DFT results

According to hybrid DFT (HSE06), a titanium atom occupying a hafnium lattice site in baddeleyite-type hafnium oxide (charge +1, spin 1/2, about C1 symmetry, nucleus: O with 1 Ti at 1.88 Å and 2 Hf at 2.16 to 2.21 Å, 2.6 Å from the atom with the most spin) has a smallest-magnitude principal value of the ¹⁷O hyperfine tensor of 0.33 MHz, a ¹⁷O HFC principal value Aii (second largest in magnitude) of -0.48 MHz, a principal component of A(¹⁷O) with the largest absolute value of -42.1 MHz and a core-polarization contribution to the ¹⁷O isotropic hyperfine coupling constant of 12.1 MHz.
At the hybrid DFT (HSE06) level, a pair made of a carbon atom occupying a silicon lattice site and an oxygen vacancy defect in α-quartz silica (P3₂21, No. 154) (charge +1, spin 1/2, about C1 symmetry, nucleus: O with 2 Si at 1.61 to 1.62 Å, 1.62 Å from the atom with the most spin) (remark: this charge is never the stable one) shows a smallest-magnitude principal value of the ¹⁷O hyperfine tensor of -36.1 MHz, a ¹⁷O HFC principal value Aii (second largest in magnitude) of -37.2 MHz, a principal component of A(¹⁷O) with the largest absolute value of -75.4 MHz and a core-polarization contribution to the ¹⁷O isotropic hyperfine coupling constant of 9.56 MHz.